DFT results

Task: estimate the PBE+D3(BJ) result for HfPtS4 in P2/m (+0.8% biaxial strain in the (100) plane).
Answer: volume 19.9 Å³/atom

Q: What does LDA give for Au2 In6 Sn1 in #164 (33% unlike-species pairs, P3m1 ordering) (remark: doubtful)?
A: The electronic DOS in a window of about ±0.4 eV centered on the Fermi energy is 0.356 states/eV per atom.

Task: estimate the PET-OMat-S (machine-learned potential) result for Cd2 Se1 Te1 in #160.
Answer: enthalpy of formation -0.53 eV/atom

Task: estimate the PBEsol result for BaMnO3 in P63cm (+1% uniaxial strain along [0001], other dimensions held).
Answer: net magnetic moment μ 0.60 Bohr magnetons per atom

Q: What does SevenNet-0 (machine-learned potential) give for Bi1 Li2 Nb1 O6 in #146?
A: The softest optical mode frequency at q = 0 (negative if unstable) is 135.0 1/cm.

Task: estimate the rev-vdW-DF2 result for demicheleite-(I) (bismuth thioiodide) (-1.5% [100] uniaxial strain).
Answer: E_strain 0.781 meV atom⁻¹ and σ (uniaxial, tension positive) -0.516 GPa

Q: What does PBEsol give for Ba2 Hf1 Te4 in #139?
A: The volume is 37.0 Å³/atom.

Q: What does PET-OMat-S+D3(BJ) (machine-learned potential) give for Hf1 S1 Se1 in #10 ((100) plane strained biaxially by +2.25%) (remark: without LO-TO splitting)?
A: The top zone-centre optical mode is 305 1/cm.

Q: What does MACE-MPA-0 (machine-learned potential) give for Ag7 Pd1 in #25?
A: The polycrystalline shear modulus in the Voigt-Reuss-Hill approximation is 30.94 GPa and the VRH Young's modulus is 83.09 GPa.

Q: What does PBE give for Na5Cl4I in P4/mmm?
A: The theoretical minimum vertical band gap is 2.850 eV.

Q: What does r²SCAN give for SrCaTi2O6 in I-42m (+0.5% uniaxial strain along [110])?
A: The volume is 11.6 Å³/atom.

Task: estimate the PBEsol result for germanium disulphide in #136.
Answer: ρ_calc 3.885 g/cm3, average distance from each atom to its closest neighbor 2.346 angstrom, a-axis lattice constant 5.788 angstrom, c lattice constant 3.490 angstrom and ⟨d_NN⟩ (Ge site, 6-fold coordination) 2.405 angstrom
Experimentally, GeS2 (phase not stated) has a density of 3.01 g/cm³.